| Formula | Space group | Theory | Reflectance (450 nm) [%] | Reflectance (550 nm) [%] | Reflectance (633 nm) [%] | Reflectance (650 nm) [%] |
|---|---|---|---|---|---|---|
| orthorhombic BC2Ti4 | Cmcm, #63 | DFT (r2SCAN) | 45 | 47 | 50 | 50 |
| CaNbAl11 | C2/m | DFT (r2SCAN) | 69 | 69 | 70 | 70 |
| hexagonal Ge2PdSc3Zn3 | P-62m, #189 | DFT (r2SCAN) | 50 | 47 | 49 | 50 |
| Ti2ZnIn | P4/mmm | DFT (r2SCAN) | 49 | 50 | 50 | 51 |
| orthorhombic ordered Mg1.5Zn4.5Cu | Immm, #71 | DFT (r2SCAN) | 76 | 71 | 77 | 79 |
| cubic Cu3Ga7 | Im-3m, #229 | DFT (r2SCAN) | 78 | 76 | 77 | 78 |
| tetragonal AlNi3Si4Y2 | P-4m2, #115 | DFT (r2SCAN) | 46 | 49 | 46 | 45 |
| Pd3Ag3Au2 | Immm | DFT (r2SCAN) | 51 | 57 | 61 | 62 |
| Li3ErSb2 | P-3m1 | DFT (r2SCAN) | 37 | 43 | 45 | 45 |
| tetragonal Co3Ir4Ru | P4/mmm, #123 | DFT (r2SCAN) | 74 | 75 | 76 | 76 |
| monoclinic MoNb8Ti2 | C2/m, #12 | DFT (r2SCAN) | 55 | 54 | 57 | 58 |
| cubic Be4MnRu | F-43m, #216 | DFT (r2SCAN) | 56 | 58 | 52 | 52 |
| ScPtGaSi | C2/m | DFT (r2SCAN) | 51 | 52 | 55 | 55 |
| monoclinic Ba3Sb4Sn2 | C2/m, #12 | r2SCAN+rVV10 | 45 | 45 | 43 | 42 |
| NbTeSe4 | C2/c | r2SCAN+rVV10 | 41 | 45 | 46 | 47 |
| tetragonal AuBi2Sn | P4/nmm, #129 | r2SCAN+rVV10 | 69 | 70 | 71 | 71 |